Computed values

With DFT-HSE06, we obtain for the (100) As1 Ga5 P4 surface [I$\bar{4}$m2, No. 119] (film thickness 7.8 Å) a γ$_{surf}$ of 0.8 J m-2.
Calculations on a $\mathrm{Zr_{Ge}}$[0] center in Ge2 N8 Si3 Zr1 [Imm2, No. 44] (pure-element reservoirs, 28-atom supercell) with SCAN (remark: doubtful: it includes the strain energy of another functional's geometry) yield a ΔE$_{f}$ of -2.5 eV.